| compound | system | functional | remark | result |
|---|---|---|---|---|
| gas-phase oxidative addition RhCp + H2S → RhHCp(SH) | - | transition-state theory with Eckart tunneling on ωB97M-V//ωB97X-D3(BJ) | this method missed its lab check on rates; in ωB97M-V at 300 °C it's limited by collisions, so only an upper bound; part of the path wasn't followed, so the barrier may be higher; needs a change of spin, so may be far slower; overstated, as the saddle lies below the reactants; may be far slower at low pressure | log10 of the fraction of collisions that react via the triplet pathway at 100 °C in the high-pressure limit 0.0; log10 of the fraction of collisions that react via the triplet pathway at 200 °C in the high-pressure limit 0.0; log10 of the fraction of collisions that react via the triplet pathway at 300 °C in the high-pressure limit 0.0; log10 of the fraction of collisions that react via the triplet pathway at 400 °C in the high-pressure limit 0.0 |
| As dangling bond backed by one each of As, Ga and In, with an Br atom added, near the interface of Al2O3 on As-terminated In0.5Ga0.5As(001) | depth 0.9 Å in the In0.5Ga0.5As, upper As-terminated (001) face against Al2O3, interface 1 | r²SCAN | one site in one model; the site was built around H, so may be tight; a lower structure may be missing; the passivant also bonds to other atoms; not checked against measurements | ΔE(passivation) with Br2 molecules as the source or sink of atoms, for ε_F at midgap in In0.5Ga0.5As (negative values exothermic) -0.85 eV; reaction energy of passivation by HBr with 1/2 H2 released (negative if exothermic), E_F at mid-gap of In0.5Ga0.5As -0.32 eV |